DFT results

Task: estimate the r²SCAN+rVV10 result for PbRb₂STe in P2₁/m.
Answer: b-axis hole effective mass 0.33 mₑ, hole mass 11° off [101̄] 3.6 mₑ and hole mass 16° off [101] 6.1 mₑ

Q: What does r²SCAN give for the Ba-Pd-Sn compound Ba₃Pd₄Sn₂ in C2/m?
A: The unscreened Drude plasma energy is 3.33 eV, the lowest bare plasma energy over all polarisations is 1.22 eV, the ħω of the lowest plasmon is 9.50 eV, the solar absorptance of an opaque sample is 46 %, the visible light transmittance of a 10 nm film is 37 % and the width of the photon-energy range with hyperbolic dispersion is 0.45 eV.

Q: What does r²SCAN give for Sb-121 Mossbauer data on Fe₃O₂₄P₆Sb₂V in P1?
A: The site-averaged isomer shift δIS (rel. to InSb) is -8.02 mm/s.

Q: What does r²SCAN+rVV10 shifted to the HSE06 gap give for SrAgScTe₃ (strontium silver scandium telluride) in Cmcm?
A: The theoretical E_onset − Eg is 0.30 eV, the photon energy hν at the 10 per micron onset of direct absorption is 2.16 eV, the absorption coefficient at 589 nm from direct transitions is 7.0 per μm and the theoretical maximum power conversion efficiency of a 0.5 μm thick solar cell from direct absorption is 23.1 %.

Task: estimate the r²SCAN result for the Ni-Ir-Ga compound Ni₃Ir₃Ga₂ in Pmmm.
Answer: slope of ln(magnetic moment) vs. ln(volume) 3.43 and bulk modulus −V(∂P/∂V) 239 GPa

Task: estimate the r²SCAN+U+rVV10 result for Br₆CrSb in C2.
Answer: valence-band density-of-states effective mass 5.2 mₑ, NV (300 K) 3e+20 per cm³ and spacing between the uppermost valence band and the next one of like spin 0.07 eV

Task: estimate the r²SCAN+rVV10 result for Ca₃SnSe₄ (calcium tin selenide) in Cmmm.
Answer: slope of Eg versus pressure -90.0 meV/GPa, theoretical band-gap deformation potential dE_g/d ln V 4.86 eV, theoretical direct-gap volume deformation potential aV 0.60 eV and bulk modulus −V(∂P/∂V) 54.0 GPa

Q: What does r²SCAN give for V₂Se (vanadium selenide) in C2/m?
A: The unscreened plasma frequency is 1.41 eV, the vF,rms is 1.55 ×10⁵ m/s, the ρ0λ product is 40.5 ×10⁻¹⁶ Ω m², the lowest free-carrier plasma energy is 1.13 eV, the largest intraband plasma frequency is 1.63 eV and the product of bulk resistivity and mean free path (ρ0λ) along the optimal axis is 30.2 ×10⁻¹⁶ Ω m².

Q: What does r²SCAN give for LaMgIrSi₂ (lanthanum magnesium iridium silicide) in I4̄m2?
A: The partial DOS of La 5d states at EF per eV and La atom is 0.58, the partial DOS of La 4f states at EF per eV and La atom is 0.052, the partial DOS of Ir 5d states at EF per eV and Ir atom is 0.59 and the partial DOS of Si 3p states at EF per eV and Si atom is 0.24.

Task: estimate the r²SCAN result for Sr₃RhN₃ (strontium rhodium nitride) in P6₃/m.
Answer: Rh 4d PDOS per atom integrated over occupied states 7.4, occupied Rh 4d band center relative to the Fermi level -3.91 eV, N 2p PDOS per atom integrated over occupied states 4.4 and occupied N 2p band center relative to the Fermi level -3.10 eV

Task: estimate the r²SCAN result for IrPSe in P2₁3.
Answer: shear modulus 125 GPa, Young's modulus E 306 GPa, Poisson ratio (ν) 0.23, density 10.1 g/cm^3, bulk modulus −V(∂P/∂V) 187 GPa and universal elastic anisotropy index 0.28
As measured, IrPSe (P213) has a density of 10.3 g/cm³ (pyrite type, 298 K, ordered, X-ray density).

Task: estimate the r²SCAN result for the Ta-Nb-Pd compound TaNb₁₂Pd₃ in Pmmm.
Answer: 400–700 nm absorption cross section per volume of a sphere in water in the small-particle limit 11 μm²/μm³ and 700–1350 nm absorption cross section per volume of a sphere in water in the small-particle limit 2.8 μm²/μm³

Task: estimate the r²SCAN result for Pb₂CdOsO₆ (lead cadmium osmium oxide) in P2₁/c.
Answer: g(EF) 0.19 per eV per atom

Q: What does r²SCAN give for FePd₅As (iron palladium arsenide) in P4/mmm?
A: The 11 component of the elastic stiffness tensor in Voigt notation is 238 GPa, the 12 component of the elastic stiffness tensor in Voigt notation is 145 GPa, the 13 component of the elastic stiffness tensor in Voigt notation is 135 GPa, the 33 component of the elastic stiffness tensor in Voigt notation is 241 GPa, the 44 component of the elastic stiffness tensor in Voigt notation is 78.2 GPa and the 66 component of the elastic stiffness tensor in Voigt notation is 87.9 GPa.

Q: What does r²SCAN give for TlY(SO4)2 in P-3m1?
A: The effective mass of conduction electrons within the a–b plane is 0.60 mₑ and the c-axis electron effective mass is 0.76 mₑ.

Task: estimate the r²SCAN+U result for FrMnGaF₆ (francium manganese gallium fluoride) in Imma.
Answer: Mn-site μ_spin magnitude (incl. SOC) 4.22 μ_B

Q: What does r²SCAN+U give for Y₃MoO₆ (yttrium molybdenum oxide) in R3̄?
A: The slope of Eg versus pressure is 5.6 meV/GPa, the theoretical band-gap deformation potential dE_g/d ln V is -0.89 eV, the theoretical direct-gap volume deformation potential aV is -1.00 eV, the slope of ln(magnetic moment) vs. ln(volume) is 0.12 and the bulk modulus −V(∂P/∂V) is 159 GPa.

Task: estimate the r²SCAN result for MnB₄ (manganese tetraboride) in Pnnm.
Answer: unscreened Drude plasma energy 2.48 eV, lowest bare plasma energy over all polarisations 1.48 eV, solar absorptance of an opaque sample 57 %, visible light transmittance of a 10 nm film 27 %, width of the photon-energy range with hyperbolic dispersion 0.02 eV and average interband dielectric loss factor ε″ over the 800–2500 nm band 13

Q: What does r²SCAN shifted to the HSE06 gap give for KFeHfS₃ (potassium iron hafnium sulfide) in P2₁/m?
A: The zero-frequency electronic refractive index is 2.63, the ε∞ is 6.91, the 589 nm refractive index is 3.03, the long-wavelength Δn is 0.520, the refractive-index anisotropy at 589 nm is 1.047 and the photon energy hν at the 1 per micron onset of direct absorption is 1.69 eV.

Task: estimate the r²SCAN result for the La-Fe-Co compound La₂FeCo₃ in Cmcm (remark: metallic, and in good metals electrons carry most of the heat).
Answer: B/G ratio 2.49, vl 3.61 km/s, speed of sound (transverse waves) 1.85 km/s, average speed of sound 2.07 km/s, T_Debye 237 K and κ_min 0.60 W/mK

Task: estimate the r²SCAN+rVV10 result for La₅AuS₄ (lanthanum gold sulfide) in C2/m.
Answer: shear modulus 34.0 GPa, Young's modulus E 89.3 GPa, Poisson ratio (ν) 0.31, density 6.46 g/cm^3, bulk modulus −V(∂P/∂V) 78.9 GPa and universal elastic anisotropy index 1.1

Q: What does r²SCAN+U give for Y₂NiRhO₆ (yttrium nickel rhodium oxide) in P2₁/c?
A: The nearest-neighbour Rh–O distance is 1.98 Å, the nearest-neighbour Ni–O distance is 2.03 Å and the nearest-neighbour Y–O distance is 2.24 Å.

Q: What does r²SCAN give for HfTiAs₂ (hafnium titanium arsenide) in P3̄m1?
A: The absorptive part of the interband relative permittivity at 0.5 eV is 39, the absorptive part of the interband relative permittivity at 0.75 eV is 28, the absorptive part of the interband relative permittivity at 1 eV is 25, the absorptive part of the interband relative permittivity at 1.25 eV is 20, the absorptive part of the interband relative permittivity at 1.5 eV is 17 and the absorptive part of the interband relative permittivity at 2 eV is 12.

Task: estimate the r²SCAN result for Gd4Ru6O19 in I23.
Answer: g(EF) 0.19 per eV per atom

Q: What does r²SCAN give for KHSeO₃ (potassium biselenite) in P1̄?
A: The 45 component of the elastic stiffness tensor in Voigt notation is -1.0 GPa, the 46 component of the elastic stiffness tensor in Voigt notation is -0.1 GPa and the 56 component of the elastic stiffness tensor in Voigt notation is 1.8 GPa.

Q: What does r²SCAN+rVV10 give for Sb2OS2 in C2/m?
A: The density is 4.90 g/cm^3.
In the lab, it shows a density of 4.68 g/cm³ (kermesite).

Q: What does r²SCAN give for LiUVO₆ (lithium uranium vanadium oxide) in P1̄?
A: The cell volume per atom is 16.0 Å^3/atom.

Task: estimate the r²SCAN result for the Ca-Y-Mg compound CaY₃Mg₈ in P3m1.
Answer: cell volume per atom 26.5 Å^3/atom

Q: What does r²SCAN give for Ni₂₁Al₂B₆ (nickel aluminum boride) in Fm3̄m?
A: The nearest-neighbour Ni–B distance is 2.06 Å, the first-neighbor distance r(Ni–Ni) is 2.37 Å and the nearest-neighbour Ni–Al distance is 2.38 Å.

Q: What does r²SCAN give for Fe13Co3 in Amm2?
A: The g(EF) is 0.45 per eV per atom.

Q: What does r²SCAN give for HfNb2Al in P21/m?
A: The absorptive part of the interband relative permittivity at 3 eV is 15 and the absorptive part of the interband relative permittivity at 5 eV is 12.

Task: estimate the r²SCAN result for the Nb-Mo-Pt compound NbMoPt₄ in Pmmm.
Answer: incompressibility 280 GPa